compound  space group  case  method  remark  result
CuAuGaBO₄  I-4  -  r²SCAN  -  lowest q = 0 optical phonon frequency ν_opt (minus sign if imaginary) -85.19 cm⁻¹
Ta2CrMn2Co  C2/m  -  RPA@PBEsol  doubtful: it includes the strain energy of another functional's geometry  E_mix (ref. Ta₂CrMn₃ and Ta₂CrCo₃, both R-3m) 10.98 meV/atom
Ta₈Al₂SiGe  P422  -  PET-OMat-S (machine-learned potential)  -  incompressibility 190 GPa
In₂MnHgF₆  Fm-3m  -  GGA-PBEsol  -  net magnetization 0.30 μ_B/atom
Sc₂PbTiO₆  R3  +3.6% biaxial strain in the (0001) plane  MACE-MPA-0 (machine-learned potential)  -  volume 13.4 Å^3/atom
BaPtAuIn  R3m  -  GGA-PBEsol  -  direction-averaged ρλ 15.29 10⁻¹⁶ Ω m²; ab-plane ρ × λ 12.09 10⁻¹⁶ Ω m²; ρλ along the c-axis 32.58 10⁻¹⁶ Ω m²; Poisson's ratio from the Hill-averaged bulk and shear moduli 0.322; polycrystalline longitudinal elastic wave velocity vl 2.980 km s⁻¹; polycrystalline shear wave velocity 1.527 km s⁻¹
MnFeAl₄  P4/mmm  -  GGA-PBEsol  -  volume 12.7 Å^3/atom
Ta2WRu  Fm-3m  -  r²SCAN  doubtful  DOS within ~0.2 eV of EF 0.344 states/eV per atom; average band velocity magnitude at EF 3.373 10⁵ m/s
Au₃VTe₄  P-43m  -  HISS  without LO-TO splitting  highest phonon wavenumber at q = 0 (without LO–TO splitting) 268 cm⁻¹
W₃Rh  Pm-3m  -  SCAN  -  DOS within ~0.2 eV of EF 0.884 states/eV per atom; average band velocity magnitude at EF 6.199 10⁵ m/s
VNi₆In  P4/mmm  -  BEEF-vdW  -  DOS within ~0.2 eV of EF 0.374 states/eV per atom
MgZrTeO₆  P312  +3% biaxial strain in the (11-20) plane  DD-RSH-CAM  -  calculated energy band gap 6.00 eV
In₅PAs₃Sb  Imm2  -  r²SCAN  -  heat of formation -0.33 eV/atom
La₅YAu₄Cd₂  I4mm  -  MACE-MPA-0 (machine-learned potential)  -  elastic modulus C44 16.95 GPa; Poisson's ratio from the Hill-averaged bulk and shear moduli 0.366; polycrystalline longitudinal elastic wave velocity vl 2.971 km s⁻¹; polycrystalline shear wave velocity 1.367 km s⁻¹; Debye temperature (elastic) 151.8 K
Rb₂CuBi  Cmcm  -  r2SCAN+SOC  -  volume 38.0 Å^3/atom
Fe3Co4Ge  P4/mmm  at 8 GPa  HSE  -  volume 11.3 Å^3/atom
NaBeAs  P-6m2  -  r²SCAN  -  heat of formation -0.52 eV/atom
Na2O  P42/mnm  -  r²SCAN  -  isotropic average of the lattice thermal conductivity tensor at 300 K 7.760 W/mK; lattice thermal conductivity κ⊥ (normal to c) at 300 K 6.729 W/mK; c-axis lattice thermal conductivity at 300 K 9.822 W/mK; Tr(κL)/3 at 300 K with zero isotopic mass variance 7.762 W/mK
ScZr₂Al₆  P6/mmm  -  optB88-vdW  -  DOS within ~0.2 eV of EF 0.373 states/eV per atom
Ti₃VCN  Imm2  -  MS-PBEl  -  heat of formation -0.89 eV/atom
Li₅VO₅  C2/m  -  HSE  -  volume 8.6 Å^3/atom
BSe  R-3m  +2% biaxial strain in the (0001) plane  MACE-MPA-0+D3(BJ) (machine-learned potential)  -  strain energy 9.099 meV/atom; half-trace of the in-plane stress tensor (compression negative) 3.772 GPa
La₄Se₃O  Pm-3m  -  r²SCAN  doubtful: the cell and its end members may not have kept one structure  E_mix (ref. LaSe and LaO, both Fm-3m) 248.3 meV/atom
MgPb2SnS4  C2/m  at 3 GPa  MACE-MPA-0 (machine-learned potential)  -  volume 23.1 Å^3/atom
Ge2MgS2Te  P3m1  -  PET-OMAD-S (machine-learned potential)  -  Hill shear modulus 22.65 GPa; VRH-averaged elastic modulus E 58.73 GPa; elastic modulus C11 96.68 GPa; elastic modulus C12 35.84 GPa; elastic modulus C13 29.58 GPa; elastic modulus C33 61.50 GPa
PtAu2Hg  Cmm2  -  DFT-LDA  -  DOS within ~0.4 eV of EF 0.337 states/eV per atom
La₂CCl₂  P-3m1  -  SevenNet-l3i5+D3(BJ) (machine-learned potential)  -  incompressibility 44 GPa
Ba₂LaNbO₆  I4/m  +1.6% uniaxial strain along [100], other dimensions held  DFT-LDA  -  calculated smallest direct gap 3.167 eV
NaK₂I₃  P-3m1  -  SCAN  doubtful: it includes the strain energy of another functional's geometry  heat of formation -1.73 eV/atom
Ca2SeH2  P-3m1  -  GGA-PBEsol  -  directionally averaged hole effective mass (harmonic mean) 0.438 mₑ; Hill shear modulus 32.49 GPa; VRH-averaged elastic modulus E 79.38 GPa; elastic modulus C11 83.34 GPa; elastic modulus C12 23.24 GPa
YCuMg₅  P4/mmm  -  r2SCAN-L  -  heat of formation -0.05 eV/atom
SOBr2  P21/m  -  PBEsol+D3(BJ)  -  average electron effective mass 1.92 mₑ